[r2SCAN] Sc₃Pd₂Au₂ [C2/m, #12]: wavelength of the dip in R(λ) = 520 nm, dip reflectivity R_dip = 39 %
[r²SCAN+rVV10] CsUSeS [R3m, #160]: wavelength of the dip in R(λ) = 650 nm, dip reflectivity R_dip = 11 %
[r2SCAN] La₂Pd₄InSn₃ [P4̄m2, #115]: wavelength of the dip in R(λ) = 440 nm, dip reflectivity R_dip = 30 %
[r2SCAN] trisilver arsenide [I4/mmm, #139]: wavelength of the dip in R(λ) = 600 nm, dip reflectivity R_dip = 52 %
[r2SCAN] ZnAl [R3̄m, #166]: wavelength of the dip in R(λ) = 670 nm, dip reflectivity R_dip = 83 %
[r2SCAN] InGa [C2/m]: wavelength of the dip in R(λ) = 700 nm, dip reflectivity R_dip = 78 %
[r²SCAN+rVV10] Ca₂NiRh [R3m, #160]: wavelength of the dip in R(λ) = 670 nm, dip reflectivity R_dip = 42 %
[r2SCAN] La₂AuAl₇ [P4mm, #99]: wavelength of the dip in R(λ) = 480 nm, dip reflectivity R_dip = 57 %
[r2SCAN] Ti₃Ni₂Al₃ [P6̄2m, #189]: wavelength of the dip in R(λ) = 390 nm, dip reflectivity R_dip = 45 %
[r2SCAN] Ni₂₁B₆Sb₂ [Fm3̄m, #225]: wavelength of the dip in R(λ) = 480 nm, dip reflectivity R_dip = 44 %
[r2SCAN] La₄Pd₁₂As [Im3̄m, #229]: wavelength of the dip in R(λ) = 550 nm, dip reflectivity R_dip = 43 %
[r2SCAN] ruthenium monoboride [I4₁md, #109]: wavelength of the dip in R(λ) = 650 nm, dip reflectivity R_dip = 47 %